Simulation summary

r2SCAN meta-GGA predicts that SrAg2Si2 (I4/mmm, tetragonal) has a (ρλ)_c of 12.48 10⁻¹⁶ Ω m². DFT (PBEsol) gives BaScSi (P4/nmm) a (ρλ)_c of 19.75 10⁻¹⁶ Ω m². r2SCAN meta-GGA predicts that RhPdAs (P4/nmm, tetragonal) has a (ρλ)_c of 45.62 10⁻¹⁶ Ω m². DFT (PBEsol) gives Pd4Mo (R-3m, rhombohedral) (using the Ta4Mo cell parameters) a (ρλ)_c of 20.12 10⁻¹⁶ Ω m². r2SCAN meta-GGA gives CaGa2Si2 (P-3m1, trigonal) (remark: doubtful: two programs disagree under PBEsol) a (ρλ)_c of 52.19 10⁻¹⁶ Ω m². r2SCAN meta-GGA predicts that Cu2AuIn2 (P3m1, trigonal) (using the Ni2AuIn2 cell parameters) has a (ρλ)_c of 15.12 10⁻¹⁶ Ω m². r2SCAN meta-GGA gives La2Rh3Al (R-3m) a (ρλ)_c of 17.71 10⁻¹⁶ Ω m². r2SCAN meta-GGA gives Cu3Te2 (R32, rhombohedral) a (ρλ)_c of 26.56 10⁻¹⁶ Ω m². r2SCAN meta-GGA predicts that BaAg2Ga (R-3m, rhombohedral) has a (ρλ)_c of 72.46 10⁻¹⁶ Ω m². DFT (PBEsol) predicts that Nb5Zn (P-62m, hexagonal) has a (ρλ)_c of 9.463 10⁻¹⁶ Ω m². r2SCAN meta-GGA gives ScHf3Zr2 (P-62m, hexagonal) a (ρλ)_c of 24.23 10⁻¹⁶ Ω m². r2SCAN meta-GGA predicts that IrO2 (P42/mnm) has a (ρλ)_c of 15.68 10⁻¹⁶ Ω m². r2SCAN meta-GGA predicts that La2CuSi3 (P-6m2, hexagonal) has a (ρλ)_c of 109.6 10⁻¹⁶ Ω m². r2SCAN meta-GGA gives AlGa2Ge (P4/mmm, tetragonal) a (ρλ)_c of 5.408 10⁻¹⁶ Ω m². r2SCAN meta-GGA gives YPdZnGe2 (I-4m2, tetragonal) a (ρλ)_c of 24.16 10⁻¹⁶ Ω m². DFT (PBEsol) predicts that SrPdAs (P63/mmc, hexagonal) has a (ρλ)_c of 51.45 10⁻¹⁶ Ω m². r2SCAN meta-GGA predicts that In3Ge (I4/mmm, tetragonal) has a (ρλ)_c of 6.501 10⁻¹⁶ Ω m². DFT (PBEsol) predicts that ScAu2Sn (I4/mmm, tetragonal) has a (ρλ)_c of 11.81 10⁻¹⁶ Ω m². r2SCAN meta-GGA predicts that BaIr2Sb2 (I4/mmm) has a (ρλ)_c of 15.09 10⁻¹⁶ Ω m². DFT (PBEsol) gives YTi2Ge2 (I4/mmm, tetragonal) a (ρλ)_c of 10.98 10⁻¹⁶ Ω m², a νH of 0.289, a polycrystalline longitudinal sound velocity of 5.446 km s⁻¹, a transverse elastic wave velocity in the polycrystal of 2.968 km s⁻¹ and a Debye temperature (elastic) of 371.9 K. DFT (PBEsol) gives AgCu2Sn2 (P-6m2, hexagonal) a (ρλ)_c of 11.53 10⁻¹⁶ Ω m². r2SCAN meta-GGA predicts that MgCoB (P4/nmm, tetragonal) has a (ρλ)_c of 27.84 10⁻¹⁶ Ω m². r2SCAN meta-GGA predicts that W2P3 (P-6m2, hexagonal) (remark: doubtful) has a (ρλ)_c of 61.99 10⁻¹⁶ Ω m². DFT (PBEsol) gives YAu2Si2 (I4/mmm, tetragonal) a (ρλ)_c of 14.37 10⁻¹⁶ Ω m².